According to PBE, a (110) film of TlAs (about 9 Å thick, with Bi for the outermost As) has a mean NN distance of 2.764 Å, a vertical height h between the lowest and highest atoms of 8.060 Å and a d_NN between a substituted site and the rest of the film of 2.948 Å.